Computed values

Formula & Symmetry & Theory & Result & lab value \\
\hline
Ba2Ga2As2P & C2/m & r2SCAN+rVV10 & electrons per atom (filled shells, Ba 5p) 6.0; band centre from the Fermi level (filled shells, Ba 5p) -14.31 eV; electrons per atom (filled shells, Ga 4s) 1.2; band centre from the Fermi level (filled shells, Ga 4s) -7.11 eV; electrons per atom (filled shells, Ga 4p) 2.0; electrons per atom (filled shells, As 4s) 1.6 & - \\
Zr₂Zn₂GaAl & P6̄m2 & r2SCAN & mean Bader charge (Zr) 1.28 e; mean Bader charge (Zn) -1.08 e; mean Bader charge (Ga) -0.78 e; mean Bader charge (Al) 0.38 e & - \\
In₃Bi & I4/mmm & r2SCAN+rVV10 & energy of formation 0.04 eV per atom & - \\
CsCdZnCl₅ & C2/c & r2SCAN+rVV10 shifted to the HSE06 gap & refractive index at 589 nm (at 6° from a) 1.74; refractive index at 589 nm (along b) 1.76; refractive index at 589 nm (nearly perpendicular to the ab plane) 1.77 & - \\
C8H12N2O2 & P21/c & r2SCAN+rVV10 & electrons per atom (filled shells, N 2p) 2.5; band centre from the valence band top (filled shells, N 2p) -7.30 eV & - \\
KLi₂VO₄ & I4̄2m & r2SCAN & energy above hull 48 meV/atom; cohesive energy 4.96 eV/atom; density 2.80 g/cm³ & - \\
La₅IrSn₂ & Pbam & r2SCAN & electrons per atom (filled shells, Sn 5s) 1.4; band centre from the Fermi level (filled shells, Sn 5s) -6.96 eV; electrons per atom (filled shells, Sn 5p) 3.0; band centre from the Fermi level (filled shells, Sn 5p) -1.57 eV & - \\
CdS & R3m & r2SCAN+rVV10 & bulk modulus 63 GPa & CdS (P63mc): bulk modulus = 64.3 GPa \\
Ti₄CoNi & F4̄3m & r2SCAN & volume 14.7 Å³ per atom & - \\
MgRu5Si4 & P4/mmm & r2SCAN & absorption of a small sphere in water (400 to 700 nm) 13 μm²/μm³; absorption of a small sphere in water (700 to 1350 nm) 10 μm²/μm³ & - \\
Zr₈In & I4/mmm & r2SCAN & unscreened plasma energy of free electrons 2.82 eV; least unscreened plasma energy over polarisations 2.66 eV; lowest plasmon 15.96 eV; plasmonic quality −ε1/ε2 at 633 nm 0.26; sunlight absorbed by an opaque piece 37 %; daylight through a 10 nm film 24 % & - \\
KTlIn₂Cl₄ & P2/m & r2SCAN+rVV10 & mean electron mass 0.39 electron masses & - \\
CrMn₂Ru & Fm3̄m & r2SCAN & magnetisation 0.86 T; spin polarisation at Fermi level 71 % & - \\
Y₃Co₃In & Cmcm & r2SCAN & electrons per atom (filled shells, In 5p) 2.5; band centre from the Fermi level (filled shells, In 5p) -2.39 eV & - \\
Ba2Ag2TeSe2 & C2/m & r2SCAN+rVV10 & shear modulus 16.6 GPa; Young's modulus 43.6 GPa; Poisson ratio 0.32; density 5.81 g/cm³; hydrostatic bulk modulus 39.5 GPa; universal anisotropy index 1.1 & - \\
Hf₂BN & Cmcm & r2SCAN & resistivity times mean free path along worst axis 21.2 ×10⁻¹⁶ Ω m² & - \\